{"formula": "SiH₃F* → SiH₂F* + H* on the Si/Ti-terminated C54-TiSi₂(131) surface (lattice parameters a < b < c)", "xc": "rev-vdW-DF2", "remark": "not checked against measurements", "ΔE of reaction with adsorbates at infinite separation [eV]": -0.52}
{"formula": "gas-phase DEA reaction SiCl₂(PH₃) + e⁻ → SiCl(PH₃) + Cl⁻", "xc": "ωB97M-V//ωB97X-D3(BJ)", "remark": "not checked against measurements", "0 K thermochemical threshold energy [eV]": 0.66}
{"formula": "H on O's site in a stack of monoclinic HfO2(010) between W(110) electrodes with 5.6 more O per nm²", "case": "1.8 Å from the electrode's outer plane at interface 1, at a site bonded to 2 Hf + 2 W, 9.4×10¹³ per cm²", "xc": "HSE", "remark": "one site in one model", "electrons donated by the defect to the electrode (Bader)": 0.78, "Bader partial charge of H [e]": -0.59}
{"formula": "zinc-blende InP", "sg": "F-43m", "case": "Sb on P's site", "xc": "DD-RSH-CAM", "shortest Sb–In bond length, q = 0 [Å]": 2.73, "Sb off-site displacement, q = 0 [Å]": 0.01}
{"formula": "bare NiAl(110)", "case": "surface Al atom (bonded to 6 Ni and 4 Al, and to O of the adsorbate; 0.1 Å above the adsorbate-free surface's top heavy atom; one of 2 alike) beside intact adsorbed Cr(CO)6, coverage 1.08 per nm²", "xc": "r2SCAN on r2SCAN+rVV10 geometries", "remark": "at best metastable, as a reacted form is lower", "Q_Bader of Al (ground state) [e]": 1.82, "net Bader charge of the core-ionized aluminum atom, core-hole charge included [e]": 0.47}
{"formula": "Cs₄Au₇Sn₂", "sg": "R3̄m", "case": "r2SCAN-relaxed structure", "xc": "r2SCAN with spin–orbit coupling + Boltzmann transport with a constant mean free path", "remark": "the same calculation in r2SCAN missed its lab check", "1/(e·abs(mean R_H)) at 295 K [×10²² cm⁻³]": 0.461, "carrier Hall mobility normalised to a mean free path of 1 nm at 295 K [cm2/V·s]": 2.54}
{"formula": "Mo(110) surface with a 1/2 ML (2×1) oxygen overlayer in threefold sites", "case": "C atom (bonded to 3 H and Si; one of 3 alike) of intact adsorbed SiMe3(OMe), adsorbed at a surface density of 0.89 × 10¹⁴ per cm²", "xc": "PBEsol ΔSCF on r2SCAN+rVV10 geometries", "remark": "not checked against measurements; at best metastable, as a reacted form is lower", "core-level C 1s binding-energy shift (relative to C bonded to 3 H and Si in gaseous SiMe3(OMe), after adding the adsorbate-free surface's work function) [eV]": -0.55}
{"formula": "zinc-blende Si₀.₅Ge₀.₅", "case": "point defect Cr_Si, chemically ordered alloy, total spin moment of 2 μ_B in the 0 charge state and 3 μ_B in the -1 charge state", "xc": "HSE", "remark": "may be a broken-symmetry spin state; such barriers missed their lab check, and real ones can be far lower", "E_b (Marcus), electron capture, q = 0 [eV]": 0.19, "non-radiative hole-capture barrier by Marcus theory, starting from charge state -1 [eV]": 0.46}
{"formula": "[Fe(H₂O)₆]³⁺(aq) + C₄H₅NO₄²⁻(aq) ⇌ [Fe(C₄H₅NO₄)(H₂O)₃]⁺(aq) + 3 H₂O", "case": "ligand, in any protonation state: L-aspartate", "xc": "ωB97M-V/SMD//B3LYP-D4 with no outer waters", "remark": "this method missed its lab check; the method's mean absolute error on like measurements is 8.1 log units", "log stability constant (log₁₀ K) at 25 °C": 34.9, "ΔG° of reaction at 25 °C [kJ mol⁻¹]": -199.4}
{"formula": "corundum (aluminum oxide)", "case": "point defect S_O, spin-polarized, total moment 0 μB at charge state +2 and 1 μB at charge state +1", "xc": "HISS", "remark": "one charge is never the lowest (negative U)", "generalised configuration coordinate offset ΔQ between the +2 and +1 charge states [amu^½ Å]": 4.03, "maximum atomic displacement between charge states +2 and +1 [Å]": 0.64}
{"formula": "CCHCHC(C)C* → CCHCHCC* + C* on Ru(0001)", "xc": "RPBE//rev-vdW-DF2", "remark": "not checked against measurements", "ΔE of reaction with adsorbates at infinite separation [eV]": -0.24}
{"formula": "clean Cu(111)", "case": "reaction [C2H3O2]* + Ru(dmbd)(CO)3 → [C2H3O2]Ru(dmbd)(CO)2* + CO (Ru(dmbd)(CO)3 = tricarbonyl(2,3-dimethylbutadiene)ruthenium) at a full inhibitor layer of acetic acid (bound by AcOH → C2H3O2* + ½ H2; 6.7 per nm²), less one molecule per cell,, supercell area 1.48 nm², p_gas = 10 Pa", "xc": "transition-state theory on r2SCAN+rVV10", "remark": "not checked against measurements; an unconfirmed saddle; with estimated vibrations", "log10 of the net rate per site in s⁻¹ at 150 °C, for this reaction in the absence of competing ones": -22.2, "log10 of the net rate per site in s⁻¹ at 250 °C, for this reaction in the absence of competing ones": -18.6, "log10 of the net rate per site in s⁻¹ at 350 °C, for this reaction in the absence of competing ones": -16.2}
{"formula": "near-interface regular oxygen atom, a-Al₂O₃ on a-InGaZnO₄", "case": "0.6 Å into the amorphous Al2O3 from interface 1, total charge +1, reaction: O-H → H on another O, sought towards the channel's middle", "xc": "r2SCAN + transition-state theory with a kT/h prefactor", "remark": "one path at one site in one model; not checked against measurements", "log10(k_forward [s⁻¹]), ZPE included, at 125 °C": 8.6, "log10(k_forward [s⁻¹]), ZPE included, at 400 °C": 10.6, "log10 k_−1 (k_−1 in s⁻¹, reverse step, ZPE-corrected) at 125 °C": -6.2, "log10 k_−1 (k_−1 in s⁻¹, reverse step, ZPE-corrected) at 400 °C": 1.8}
{"formula": "polar orthorhombic Hf₀.₅Zr₀.₅O₂ (space group Pca2_1) with 3.12% of the cations replaced by Ga and 1.56% of the anions replaced by F", "case": "cell and ions relaxed to zero stress, single Zr₁₆Hf₁₅GaO₆₃F SQS cell", "xc": "DFT-LDA", "remark": "not checked against measurements", "a-axis lattice parameter [Å]": 5.199, "b [Å]": 4.992, "unit-cell edge c [Å]": 5.012}
{"formula": "Si₂N₂O in the amorphous state", "case": "one H2O molecule, most stable site in a single supercell, center 2.37 Å from the nearest unperturbed host atom, shortest guest–host distance d(H–O) = 1.72 Å", "xc": "r2SCAN on r2SCAN+rVV10 geometries", "remark": "not checked against measurements; a learned potential made the glass; for the intact gas, which may also react with the glass", "E_sol (vs. free gas, < 0 if bound) [eV]": -0.48}
{"formula": "melt-quenched amorphous InGaZnO₄ (quench rate 3 K/ps)", "case": "O atom (bonded to 1 In, 1 Ga and 1 Zn; 2.71 Å from the defect) at an O vacancy holding one H (charge +1; as H on metal; the missing O was bonded to 2 In, 1 Ga and 1 Zn; nearest metals Ga at 1.6 Å, Zn at 2.0 Å, In at 2.2 Å, In at 2.6 Å and Zn at 3.3 Å)", "xc": "LAK on r2SCAN geometries", "remark": "such values missed their lab check; a learned potential made the glass", "¹⁷O C_Q [MHz]": 4.90}